- galena (PbS) in Fm-3m, (110) surface, 10.6 Å film: DFT-LDA work function 4.42 eV; vs measured: PbS (Fm-3m): work function 4.8 eV
- monoclinic YSc4N5 in #12: DFT (PBE) shortest distance between two atoms 2.200 Å
- monoclinic PdNi in #12: DFT-LDA density of states within about 0.2 eV of the Fermi level 1.605 states/eV per atom, mean Fermi velocity 2.304 10⁵ m/s, spin polarisation near the Fermi level -76.63 %, largest spin moment on one atom 0.776 μB
- rhombohedral GeCSi6 in #146: GFN1-xTB (tight binding) calculated band gap 0.00 eV
- sinoite (disilicon dinitride oxide), (110) face, slab thickness = 14.1 Å: PBE0 calculated smallest direct gap 6.181 eV
- TaTiRu2 in Pmma, (100) surface, 8.8 Å film: DFT (PBE) density of states within about 0.2 eV of the Fermi level 0.601 states/eV per atom
- rhombohedral ordered AlP0.6As0.4 in #160, (11-20) face, slab thickness = 5.9 Å: HSE06 hybrid DFT calculated band gap 1.01 eV
- trigonal Si2CGe in #156, (11-20) face, slab thickness = 5.1 Å: DFT (PBEsol) mean distance to the nearest neighbour 1.996 Å, distance between the film's outermost nuclei 4.588 Å, shortest distance between two atoms 1.797 Å
- orthorhombic SnGe5 in #44: PET-OMat-S (machine-learned potential) formation energy 0.02 eV/atom
- MgZr2O5 in Cmcm, (001) surface, 5.2 Å film: PBE+rVV10L (remark: doubtful: it includes the strain energy of another functional's geometry) surface energy 1.65 J/m2
- trigonal Ge7C in #164, substitutional B on the C site (B(C)), B doping level: 25%: GFN1-xTB (tight binding) density of states within about 0.4 eV of the Fermi level 0.185 states/eV per atom
- YOI in P4/nmm, sheet, 3 layers: HSE06@PBE calculated band gap 4.59 eV